First-principles data

Compound; System; Method; Remark; Thermodynamic threshold (T = 0 K) [eV]
gas-phase ion-pair formation e⁻ + PtCl2(cod) → PtCl(cod)⁺ + Cl⁻ + e⁻; cod: 1,5-cyclooctadiene; ωB97M-V//ωB97X-D3(BJ); not checked against measurements; 6.80